HSE06 predicts that a F interstitial (F_i) in a-Sr20Ti20O60 (at.%) (remark: this method missed its lab check; a learned potential made the glass) has a σ[ε_vert(0→-1) − E_VBM] over sites of 0.22 eV.